trigonal ScCsSe2O8 (No. 164) by HSE06+BSE -> binding energy E_b of the lowest-energy direct exciton 1.982 eV, spectral reflectance at 589 nm 7.526 %, n at 589 nm 1.756
orthorhombic N3Cl (No. 36), under an applied pressure of 4 GPa by HSE06+BSE -> binding energy E_b of the lowest-energy direct exciton 2.566 eV, lowest dipole-allowed exciton energy 2.801 eV
monoclinic O2ClF (No. 9) by HSE06+BSE -> binding energy E_b of the lowest-energy direct exciton 4.094 eV, lowest dipole-allowed exciton energy 1.909 eV
BaH4O2Br2 (C2/m) by HSE06+BSE -> binding energy E_b of the lowest-energy direct exciton 1.231 eV, lowest dipole-allowed exciton energy 4.875 eV, refractive index at 589 nm including excitonic effects 1.720 [measured: BaH4O2Br2 (monoclinic, C2/c): refractive index 1.7266 (anisotropic crystal)]
RbYbSe2 (R-3m), on the lattice of RbEuSe2 by HSE06+BSE -> binding energy E_b of the lowest-energy direct exciton 0.496 eV, lowest dipole-allowed exciton energy 3.162 eV, refractive index at 589 nm including excitonic effects 2.561
rhombohedral ordered Pb3Mo0.5W1.5O9 (No. 146) by HSE06+BSE -> binding energy E_b of the lowest-energy direct exciton 0.811 eV, refractive index at 589 nm including excitonic effects 2.454
monoclinic benzene (C6H6), under an applied pressure of 4 GPa by HSE06+BSE -> binding energy E_b of the lowest-energy direct exciton 1.441 eV, refractive index at 589 nm including excitonic effects 2.010
trigonal LuInPbCl6 (No. 149) by HSE06+BSE (remark: doubtful) -> binding energy E_b of the lowest-energy direct exciton 0.857 eV, lowest dipole-allowed exciton energy 3.844 eV, refractive index at 589 nm including excitonic effects 2.091
orthorhombic Mg3P2O8 (No. 64), (001)-plane biaxial strain: +2% by HSE06+BSE -> binding energy E_b of the lowest-energy direct exciton 0.872 eV, refractive index at 589 nm including excitonic effects 1.707 [measured: unstrained Mg3P2O8 (farringtonite, P21/c): refractive index 1.544 (at 589 nm, middle principal value)]
Na2TiF6 (P-31m) by HSE06+BSE -> binding energy E_b of the lowest-energy direct exciton 4.119 eV, lowest dipole-allowed exciton energy 4.084 eV, refractive index at 589 nm including excitonic effects 1.553 [measured: Na2TiF6 (P321): refractive index 1.412 (at 589 nm, least principal value)]
SiH4 (I-43m), -0.8% biaxial strain in the (111) plane by HSE06+BSE -> binding energy E_b of the lowest-energy direct exciton 1.904 eV, lowest dipole-allowed exciton energy 6.407 eV, refractive index at 589 nm including excitonic effects 1.726
monoclinic La2Ti2O7 (No. 12) by HSE06+BSE (remark: doubtful) -> binding energy E_b of the lowest-energy direct exciton 1.154 eV, lowest dipole-allowed exciton energy 4.742 eV, refractive index at 589 nm including excitonic effects 2.064